Simulation summary

We ran r2SCAN on TaGaTe<sub>2</sub> (10-12) (space group P-6m2, No. 187) and found that its γ<sub>surf</sub> is 0.13 J m-2.
We ran r2SCAN+rVV10 on the (20-3) surface of Sb4As2Se3 (space group C2/m) and found that its γ<sub>surf</sub> is 0.29 J m-2.
When Bi<sub>13</sub>Tm<sub>3</sub>O<sub>24</sub> (010) (space group P1, No. 1) is calculated with r2SCAN, the γ<sub>surf</sub> is 0.47 J m-2.
We ran r2SCAN on Cu<sub>4</sub>TlS<sub>3</sub> (103) (space group P4/mmm, No. 123) (remark: perhaps lowered by a distortion) and found that its γ<sub>surf</sub> is 0.23 J m-2.
We ran r2SCAN on the (311) surface of Ta3Mo8N18 (space group Amm2) and found that its γ<sub>surf</sub> is 2.15 J m-2.
We ran r2SCAN on RuNi<sub>2</sub>Ta (111) (space group P4/mmm, No. 123) and found that its γ<sub>surf</sub> is 2.62 J m-2.
When chalcopyrite BeGeP<sub>2</sub> (111) is calculated with r2SCAN (remark: may be polar), the γ<sub>surf</sub> is 1.29 J m-2.
We ran r2SCAN on PbGe<sub>2</sub>O<sub>6</sub> (10-12) (space group P-31m, No. 162) and found that its γ<sub>surf</sub> is 1.20 J m-2.
We ran r2SCAN on AuYGe (20-23) (space group P6<sub>3</sub>mc, No. 186) and found that its γ<sub>surf</sub> is 1.30 J m-2.
We ran r2SCAN on the (210) surface of TiFeCoAl (space group F-43m) (no spin) and found that its γ<sub>surf</sub> is 3.27 J m-2.
When MgAs<sub>2</sub> (211) (space group I4<sub>1</sub>22, No. 98) is calculated with r2SCAN (remark: may be polar), the γ<sub>surf</sub> is 0.66 J m-2.
We ran r2SCAN on Al<sub>7</sub>Ga<sub>8</sub>Cu<sub>15</sub>BiAgTe<sub>32</sub> (110) (space group P1, No. 1) and found that its γ<sub>surf</sub> is 0.33 J m-2.